Calculated properties

When a shorted capacitor of polar (Pca21) Hf0.5Zr0.5O2 (111) between Rh(111) electrodes (6 cation planes thick, ordered alloy, fcc Rh strained to fit the film, abrupt single-domain model, polarization counted from cubic fluorite, polarized from bottom to top, with one O vacancy just above cation plane 4 from the bottom (by its place in the cubic fluorite), on a site that is threefold in the bulk, one per 45 Å², neutral cell) is calculated with r²SCAN+rVV10 (remark: not checked against measurements; includes a local reversal of the film's polarization; the defect may be spread over several sites; includes a change in the film far from the defect; includes a slide or shear of the stack; includes the electrode's rearranging), the vacancy formation energy (relative to O2 at 0 K, uncorrected) is 5.00 eV. We ran PBEsol with a finer k-mesh on r²SCAN+rVV10 geometries on a shorted thin-film capacitor of wurtzite-structured Al0.67Sc0.33N(0001) with Ti-terminated TiN(111) as top and bottom electrodes (8 cation planes thick, ordered alloy with zigzag chains of the rarer cation, rock-salt TiN strained to fit the film, abrupt single-domain model, polarized from bottom to top, with one N vacancy in the layer of cation plane 6 from the bottom, one per 55 Å², neutral cell) (remark: not checked against measurements; the electrode is strained by up to 5.6%) and found that its vacancy formation energy (relative to N2 at 0 K, uncorrected) is 4.15 eV.